rhombohedral Ge$_{2}$BiSbSe$_{5}$ [R3m]; PBE0 (remark: doubtful); calculated energy gap 0.59 eV
Ba2ZnSeO6 [Fm-3m], +2.4% biaxial strain in the (001) plane; DFT-HSE06; calculated energy gap 1.48 eV
tetragonal Rb$_{4}$Sr$_{4}$AsPBi$_{2}$ [I4mm], same cell size and shape as Cs$_{4}$Sr$_{4}$AsPBi$_{2}$; DFT-HSE06; calculated energy gap 1.15 eV
tetragonal AuSrSi [I-4m2]; DFT-r2SCAN; calculated energy gap 0.00 eV
monoclinic Mo$_{2}$NbHf [Pm]; vdW-DF-cx; calculated energy gap 0.00 eV
monoclinic InAuTe$_{4}$ [C2/m]; HSEsol+SOC; calculated energy gap 0.00 eV
tetragonal Cu$_{4}$Zn$_{5}$ [I4/mmm], under an applied pressure of 12 GPa; DFT-PBEsol; calculated energy gap 0.00 eV
Ag2ZnGeS4 [Pc]; DFT-r2SCAN; calculated energy gap 1.58 eV; vs measured: Ag2ZnGeS4 (phase not stated): band gap 2.5 eV (powder)
trigonal Ga$_{2}$InN$_{3}$ [P3m1], -1.2% (0001) biaxial strain; PBEsol+D3(BJ); calculated energy gap 0.44 eV
K2NiF4-type barium orthostannate, applied [001]–[100] shear of +1.5%; DFT-PBEsol; calculated energy gap 2.79 eV
Cs4SSe [P4/mmm]; evGW@r2SCAN; calculated energy gap 3.90 eV
rhombohedral AlGaSb$_{2}$ [R3m]; DFT-PBEsol; calculated energy gap 0.44 eV
monoclinic ZnCaSrTeO$_{6}$ [Cm]; r2SCAN+D3(BJ)-ATM; calculated energy gap 2.67 eV
monoclinic Ag$_{2}$Y$_{2}$SeS$_{3}$ [Cm]; r2SCAN0; calculated energy gap 3.88 eV
monoclinic CsBr$_{2}$ [C2/m]; B1WC; calculated energy gap 3.09 eV
LaAu2ZnGa [I-4m2]; DFT-r2SCAN; calculated energy gap 0.00 eV